crystal, space group, system, theory, heat of formation [eV per atom]
La2O4, "P21/m, No. 11", no spin, r2SCAN0, -3.10